Crystal & System & Functional & Remark & Result \\
\hline
β-Si$_{3}$N$_{4}$(0001) termination carrying 6.0 NH$_{2}$ + 6.0 NH per nm² & O atom (in C5HF6O2, which has no bond to the surface; bonded to C; accepting an H bond from N; one of 2 alike) of reacted hexafluoroacetylacetone (enol) (split into C5HF6O2 (with no bond to the surface) and H (on N)), at a coverage of 0.67/nm² & PBEsol ΔSCF on r²SCAN+rVV10 geometries & its lab check passed, but had no case like this; other products may be lower & core-level O 1s binding energy (from the vacuum level of the adsorbate-free surface, calibrated to one measured line) 535.18 eV \\
fluorinated m-ZrO$_{2}$(-111) with 18.0 F/nm² & reaction ZrBr* + 3 F* → Zr vacancy + ZrF3Br(g) at a top Zr atom (originally bonded to already come out onto the surface, 6.4 Å from its site, and has 6 F), on a reconstructed surface, cell area 1.33 nm² & ωB97M-V//r²SCAN+rVV10 & not checked against measurements; a state may be metastable; the surface has many rebuilt forms, and lower ones may exist; the surface is metastable, as it has a lower form & desorption energy of the etch product 2.52 eV \\
one Ti adatom on free-standing monolayer 1H-MoS$_{2}$ with two S vacancies, one per face at the closest possible separation, under 6% biaxial tensile strain & at the top of the penetration barrier & r²SCAN+rVV10 & the saddle is unconfirmed & distance from the sheet's mid-plane 0.00 Å; Bader charge of Ti 0.95 e; Hirshfeld moment of Ti 0.01 μB; net spin moment 2 μB; shortest Ti-Mo distance 2.27 Å; shortest Ti-S distance 2.83 Å \\
I_ad on free-standing ML 2H-WS$_{2}$ & - & HSE & such sites, shapes and spins missed their lab check & height of the I atom above the sheet's outer atomic plane (charge 0) 2.94 Å; Bader charge of the I atom (charge 0) -0.13 e; net spin moment (charge -1) 0.0 μB; distance from the I atom to its nearest neighbour, S (charge -1) 3.49 Å; height of the I atom above the sheet's outer atomic plane (charge -1) 2.98 Å; Bader charge of the I atom (charge -1) -0.68 e \\